Hf10Ge7 (P-31m), neutral Hf vacancy (site 3 of 3), 34-atom cell by r²SCAN -> DOS near EF (about ±0.4 eV) 0.528 states/eV per atom
tetragonal Al1 Ti2 W1 (P4/mmm), substitutional Zn on the Al site (Zn_Al), site fraction 1/8 by GGA-PBEsol -> DOS near EF (about ±0.4 eV) 0.700 states/eV per atom
monoclinic Ag1 Au1 Ga4 Pt2 (Pm) by WC -> DOS near EF (about ±0.4 eV) 0.274 states/eV per atom
L12 NbRu3 by GGA-PBEsol -> DOS near EF (about ±0.4 eV) 1.103 states/eV per atom
tetragonal Ge1 P1 Ru2 Y1 (I4mm), substitutional Ni on the Ru site (Ni_Ru), site fraction 1/10 by r2SCAN+rVV10 -> DOS near EF (about ±0.4 eV) 0.381 states/eV per atom
triclinic Ca3 Cu8 Ga3 (P-1), substitutional Hf on the Ca site (Hf_Ca) (15-fold site), site fraction 1/6 by r²SCAN -> DOS near EF (about ±0.4 eV) 0.409 states/eV per atom
tetragonal Cu1 Ni1 P2 Sr1 (I-4m2) by r2SCAN+rVV10 -> DOS near EF (about ±0.4 eV) 0.309 states/eV per atom
tetragonal Au3 Ba1 Si1 (I4mm), neutral C in an interstitial position (C_i), supercell of 25 atoms by vdW-DF-C09 -> DOS near EF (about ±0.4 eV) 0.396 states/eV per atom
Ti6AuAs2 (P31m) by r²SCAN -> DOS near EF (about ±0.4 eV) 0.711 states/eV per atom
orthorhombic Ba2 Ga3 Si1 (Fmmm), substitutional As on the Si site (As_Si), site fraction 1/4 by GAM -> DOS near EF (about ±0.4 eV) 0.519 states/eV per atom
monoclinic Cu2 Sn7 Sr3 (P2/m), neutral vacancy on the Cu sublattice (V_Cu), supercell of 24 atoms by HSE06 -> DOS near EF (about ±0.4 eV) 0.360 states/eV per atom
rhombohedral Co2 Sn4 Zn1 (R-3m) by GGA-PBEsol -> DOS near EF (about ±0.4 eV) 0.566 states/eV per atom
orthorhombic Ge1 In2 S1 Te2 (Fmm2) by r²SCAN -> DOS near EF (about ±0.4 eV) 0.365 states/eV per atom
hexagonal C2 S1 Zr3 (P6_3/mmc), neutral vacancy on the Zr sublattice (V_Zr) (3-fold site), supercell of 48 atoms by SOGGA -> DOS near EF (about ±0.4 eV) 0.211 states/eV per atom
rock-salt ScSe, Sc-site Na, 1 in every 16 substituted by GGA-PBEsol -> DOS near EF (about ±0.4 eV) 0.563 states/eV per atom
tetragonal Co1 Cu1 Ni6 (P4/mmm), substitutional Ag on the Ni site (Ag_Ni) (next to 4 Co and 8 Ni), site fraction 1/24 by GGA-PBEsol -> DOS near EF (about ±0.4 eV) 1.271 states/eV per atom, spin polarization near the Fermi level -62.37 %, total spin magnetic moment of the cell 20.11 μ_B, largest on-site spin moment 1.771 μ_B